{"formula": "monoclinic intermetallic Cu5Au6Al", "sg": "P2/m, no. 10", "xc": "DFT (r2SCAN)", "unscreened Drude plasma energy [eV]": 7.58, "minimum Drude plasma frequency over polarization directions [eV]": 7.51, "Q_LSP (−ε′/ε″) at 633 nm": 1.7, "solar absorptance at zero transmittance [%]": 22, "visible light transmittance of a 10 nm film [%]": 42, "width of the photon-energy range with hyperbolic dispersion [eV]": 0.00}